an O vacancy with added N near the interface of nitrided SiO2 on the polar faces of 4H-SiC (0.9 Å into the amorphous SiO2 from interface 1, the Si face, (0001), of 4H-SiC against nitrided SiO2) was studied in r²SCAN (remark: one site in one model; not checked against measurements), where its passivation reaction energy (negative if exothermic) exchanging atoms with N2 molecules (Fermi level at mid-gap of 4H-SiC) equals -0.77 eV and its passivation reaction energy (negative if exothermic) from NH3, releasing 3/2 H2 (Fermi level at mid-gap of 4H-SiC) equals 0.22 eV. an oxygen vacancy with N added, close to the interface between SiO₂ and Si(001) (model 3) (z = 1.8 Å into amorphous SiO₂, with z = 0 at interface 1) was studied in HISS (remark: one site in one model; includes a wider rearrangement of the stack; the defect moves or rebonds away from this site; its depth differs with its charge; not checked against measurements), where its passivation reaction energy (negative if exothermic) exchanging atoms with N2 molecules (Fermi level at mid-gap of Si) equals -1.92 eV and its passivation reaction energy (negative if exothermic) from NH3, releasing 3/2 H2 (Fermi level at mid-gap of Si) equals -0.69 eV. Within r²SCAN, model 2 of the a-SiO₂/a-InGaZnO₄ interface with a nearby O vacancy and added N (z = 1.2 Å into amorphous InGaZnO₄, with z = 0 at interface 1) (remark: one site in one model; the defect moves or rebonds away from this site; a nearby site is lower; a lower state of another sort isn't counted; a lower structure may be missing; an unsure charge correction; its depth differs with its charge; not checked against measurements) is found to have a passivation reaction energy (negative if exothermic) exchanging atoms with N2 molecules (Fermi level at mid-gap of amorphous InGaZnO4) of 1.13 eV and a passivation reaction energy (negative if exothermic) from NH3, releasing 3/2 H2 (Fermi level at mid-gap of amorphous InGaZnO4) of 2.12 eV. an O vacancy with added N near the HfO₂/GaN(0001) interface (a-HfO₂/GaN(0001) Ga-face, interface 1, 0.8 Å into the a-HfO₂) was studied in HSE06 (remark: one site in one model; includes a wider rearrangement of the stack; a lower structure may be missing; not checked against measurements), where its passivation reaction energy (negative if exothermic) exchanging atoms with N2 molecules (Fermi level at mid-gap of GaN) equals 0.21 eV and its passivation reaction energy (negative if exothermic) from NH3, releasing 3/2 H2 (Fermi level at mid-gap of GaN) equals 1.32 eV.